{"compound": "amorphous form of In2O3", "system": "O atom (bonded to 3 In at 2.05 to 2.08 Å), defect-free, quenched sample 7", "method": "HSE06 on r²SCAN geometries", "remark": "such values missed their lab check; a learned potential made the glass", "¹⁷O C_Q [MHz]": 6.15}
{"compound": "clean m-ZrO2(-111)", "system": "Cl atom (bonded to Si; Cl-Si 2.21 Å) of intact adsorbed Si2Cl6, coverage 0.75 per nm²", "method": "r²SCAN ΔSCF on r²SCAN+rVV10 geometries", "remark": "not checked against measurements; at best metastable, as a reacted form is lower", "Cl 2p3/2 binding energy shift relative to Cl bonded to Si in gas-phase Si2Cl6 [eV]": -3.22, "initial-state contribution to the chlorine 2p3/2 chemical shift from chlorine bonded to silicon in Si2Cl6 vapour [eV]": -1.83, "screening contribution to the Cl 2p3/2 binding energy shift with respect to Cl bound to Si in gaseous Si2Cl6 [eV]": -1.39}
{"compound": "amorphous Ga-Zn-O with Ga:Zn = 5:1", "system": "O atom (bonded to 3 Ga; 2.61 Å from the defect) (the lower in coupling of 2 such) at an O vacancy holding two H (charge +2; as one H on metal and a hydroxyl; the missing O was bonded to 3 Ga; nearest metals Ga at 1.9 Å, Ga at 2.0 Å, Ga at 2.1 Å, Zn at 3.0 Å and Ga at 3.1 Å)", "method": "DFT-r2SCAN", "remark": "such values missed their lab check; a learned potential made the glass", "¹⁷O C_Q [MHz]": 4.92, "asymmetry parameter of the nuclear quadrupole interaction": 0.50}
{"compound": "orthorhombic Hf0.5Zr0.5O2 film between (001)-oriented tungsten electrodes", "system": "Hf atom (bonded to 5 O at 2.10 to 2.23 Å, 1 F at 2.17 Å and 1 W at 3.74 Å; bonded to the added F; 2.6 Å into the orthorhombic Hf0.5Zr0.5O2 from the electrode's outer plane that the polarization points towards) at F on O's site (2.1 Å into the orthorhombic Hf0.5Zr0.5O2 from the electrode's outer plane that the polarization points towards) in a stack", "method": "LAK ΔSCF on r²SCAN geometries", "remark": "atoms' shifts narrowly missed their lab check; one small model of the interface; a final state screened by an electron from the metal, up to 1 eV under the poorly screened one; the oxide's binding energies are probably too high", "Hf 4f BE shift vs. HfF4(g) (solid from EF, gas from E_vac) [eV]": -8.72}
{"compound": "rutile SnO2", "space_group": "P42/mnm", "system": "C-for-O substitution (CO), charge -1, 1 unpaired electron, no free-carrier scattering, 1e20 defects/cm³, averaged over directions", "method": "HSE06 (partly with r²SCAN force constants) + T-matrix and Boltzmann transport", "remark": "the same calculation in r2SCAN missed its lab check on dopants that give free carriers; leaves out scattering by the defect's spin or reorientation", "lattice thermal conductivity κL at room temperature in the mass-only approximation for defect scattering [W/m-K]": 47.6}
{"compound": "amorphous In-Ga-O with In:Ga = 1:5", "system": "O atom (bonded to 1 In and 2 Ga; 1.76 Å from the defect) at interstitial H (charge +1; as a hydroxyl; nearest metals Ga at 2.5 Å, In at 2.6 Å, Ga at 2.6 Å, Ga at 2.7 Å and In at 2.8 Å)", "method": "DFT-r2SCAN", "remark": "not checked against measurements; a learned potential made the glass; without the cell's charged background, about 0.2 eV higher per unit of positive charge; with the core hole its sign may differ", "ΔEB(O 1s, initial state) with respect to the pristine-film O average [eV]": 0.18, "initial-state O 1s core-level binding energy shift relative to the same atom in the defect-free structure [eV]": 0.37}
{"compound": "cyclo[CH(SiCl)CHCHCHCH]_ads → cyclo[CH(Si)CHCHCHCH]_ads + Cl_ads at the Si/Ti-terminated Ti5Si3(0001) surface", "method": "rev-vdW-DF2", "remark": "the program warned about an electronic state", "r(Cl···Si) of the scissile bond in the transition structure [Å]": 2.64, "TS imaginary mode frequency with a frozen slab (absolute value) [cm⁻¹]": 65, "q_Bader(ads) at the TS [e]": -1.94, "ΔZPE‡ (forward) [eV]": -0.01}
{"compound": "bilayer of BiTeCl (Te-Bi-Cl from the bottom) on BiTeCl (Cl-Bi-Te from the bottom) in AcB CaB stacking", "system": "sites lettered from the bottom, anions in capitals", "method": "rev-vdW-DF2", "remark": "not checked against measurements", "electrostatic potential of the top vacuum region relative to the bottom one [mV]": -43.4, "wavenumber of the rigid-layer shear mode [cm⁻¹]": 14.3, "interlayer breathing mode of rigid layers [cm⁻¹]": 24.1, "mean on-site electrostatic potential of the top layer with respect to that of the bottom layer [mV]": -44.9}
{"compound": "substitution step from [Te(HPO4)(OH)5]⁻ to [TeO(H2PO4)2(OH)3]⁻ in water (H3PO4 consumed, H2O released)", "system": "ligand, in any protonation state: phosphate", "method": "PBE0-D3(BJ)/SMD//B3LYP-D4 with no outer waters", "remark": "not checked against measurements, and ωB97M-V/SMD's mean absolute error on binding constants is 9.3 log units", "decadic logarithm of Keq at 25 °C": 2.9}
{"compound": "clean β-Ga2O3(010) surface", "system": "surface Ga atom (bonded to 5 O; 1.6 Å below the adsorbate-free surface's top heavy atom) beside reacted SiH(NMe2)3 (split into C4H12N2Si (on Ga and O), H (on Ga) and C2H6N (on Ga)), coverage 0.73 per nm²", "method": "r²SCAN ΔSCF on r²SCAN+rVV10 geometries", "remark": "its lab check passed, but had no case like this; the surface is metastable, as it has a lower form; other products may be lower", "Ga 2p3/2 CLS relative to the substrate component [eV]": -0.02, "Ga 2p3/2 initial-state shift vs. the substrate line [eV]": 0.03, "screening component of the substrate-referenced gallium 2p3/2 binding-energy shift [eV]": -0.05}
{"compound": "clean β-Si3N4(10-10) surface", "system": "O atom (in C5H7O2; bonded to C, and to Si of the surface; one of 2 alike) of reacted acetylacetone (enol) (split into C5H7O2 (on Si) and H (on N)), coverage 0.76 per nm²", "method": "r²SCAN ΔSCF on r²SCAN+rVV10 geometries", "remark": "not checked against measurements; other products may be lower", "initial-state part of the O 1s shift (relative to O bonded to C in gaseous Hacac) [eV]": 3.01}
{"compound": "a shorted capacitor of polar (Pca21) Hf0.5Zr0.5O2 (001) between Ti-ended TiN(111) electrodes", "system": "8 cation planes thick, ordered alloy, rock-salt TiN strained to fit the film, abrupt single-domain model, polarization counted from cubic fluorite, with Hf in place of all the outermost cations at its top interface, polarized away from the top interface", "method": "LDA on r²SCAN+rVV10 geometries", "remark": "not checked against measurements; the film became distorted at an interface; the reference film became distorted at an interface", "change in the top electron barrier on going from the stoichiometric to the off-stoichiometric interface [eV]": -0.08}
{"compound": "1T-MgBr2 bilayer in the AA (AbC AbC) configuration", "system": "sites lettered from the bottom, anions in capitals", "method": "r²SCAN+rVV10", "vertical separation between the closest atomic planes of neighboring layers [Å]": 3.295, "wavenumber of the rigid-layer shear mode [cm⁻¹]": 14.7, "interlayer breathing mode of rigid layers [cm⁻¹]": 30.6}
{"compound": "an extra Bi atom in amorphous Zr41Si11N48", "system": "relaxed from the largest voids, mean over sites", "method": "RPBE on r²SCAN geometries", "remark": "not checked against measurements; a learned potential made the glass", "solution energy with bulk bismuth as the reference state [eV]": 1.76}
{"compound": "Si3Ge (P-4m2) with Mn on 6.25% of the Ge sites (7.5×10²⁰ cm⁻³)", "system": "ordered alloy, periodic array of neutral dopants, at the undoped r2SCAN lattice, no spin-orbit coupling", "method": "DFT-r2SCAN", "remark": "not checked against measurements", "v_doped/v_undoped (conduction band velocity, supercell folding corrected, at the filling level for one electron per dopant)": 0.92, "conduction-band unfolding weight at the nominal Fermi energy for one electron per impurity [%]": 81, "Mn contribution to the conduction band at the energy reached by filling it with one electron per dopant [%]": 18, "projected weight of the undoped conduction band on the atom to be replaced, at the level one electron per dopant would reach [%]": 1.7}
{"compound": "wurtzite AlN", "space_group": "P63mc", "system": "Hf-for-Al substitution (HfAl), charge 0, spin 1/2, about Cs symmetry, nucleus: Al with 4 N at 1.87 to 1.89 Å, 3.26 Å from the atom with the most spin", "method": "DD-PBE0 on HSE06 geometries", "quadrupole coupling constant CQ(²⁷Al) [MHz]": 1.43, "N↑ − N↓ in the atom's Voronoi cell [electrons]": 0.010}